Simulation summary

Calculations on Bi substituting for Pb in CsPbBr3 [R-3c] (1 in 6) with LDA (remark: doubtful) yield a net magnetic moment of the simulation cell (spin only) of 0.333 μ_B and a largest local spin magnetic moment μ_spin of 0.066 μ_B.

Calculations on a Ga substitutional on Rh (Ga_Rh) in hexagonal Sr3RhN3 [P6_3/m, #176] (1 of 4 replaced) with r²SCAN yield a ΔE_sub of -1.02 eV.

With LDA, we obtain for the (100) facet of tetragonal Na2MgSnSe4 [I-4, #82] (6.9 Å thick) a VBM depth below vacuum of 5.85 eV.

With r²SCAN, we obtain for a neutral Ni vacancy (V_Ni) (next to 6 Al and 4 Ni) in orthorhombic CaNi5Al7 [Imm2, #44] (simulation box of 26 atoms) a D(E) averaged from about 0.4 eV below to about 0.4 eV above EF of 0.452 states/eV per atom.

With HSE06, we obtain for tetragonal Cu2FeSnS4 [P-42m, #111] a largest local spin magnetic moment μ_spin of 3.440 μ_B.

With r²SCAN, we obtain for a neutral Sr vacancy (V_Sr) in monoclinic SrAu6Ga2 [C2/m, #12] (simulation box of 36 atoms) a D(E) averaged from about 0.4 eV below to about 0.4 eV above EF of 0.325 states/eV per atom.

With HSE06, we obtain for tetragonal Sr2CuSb [I4/mmm, #139] a volume per atom of 30.5 Å^3/atom.

With PBEsol+DMFT, we obtain for the (100) surface of LaTiAlGe2 [I-4m2] (4.1 Å film) a largest lasting magnetic moment of any d shell in the paramagnetic regime of 0.232 μ_B and a largest instantaneous d-shell magnetic moment of 1.647 μ_B.

Calculations on the (100) facet of tetragonal PuOBr [P4/nmm, #129] (8.1 Å thick) with PBEsol+SOC yield a total magnetic moment per atom of 1.56 μB/atom.

With r²SCAN, we obtain for a neutral Mo antisite on the Pd site (Mo_Pd) (site 2 of 2) in tetragonal MoPd3 [I4/mmm, #139] (Mo-rich limit, 36-atom supercell) a formation enthalpy of 0.58 eV.

Calculations on hexagonal Na8SbSe7 [P-6m2, #187] (close dopant pair) with r²SCAN yield a closest separation of the Sb atom pair of 2.689 angstrom.

With SOGGA, we obtain for a neutral Ca vacancy (V_Ca) in tetragonal CaRu2P2 [I4/mmm, #139] (simulation box of 25 atoms) a D(E) averaged from about 0.4 eV below to about 0.4 eV above EF of 0.373 states/eV per atom.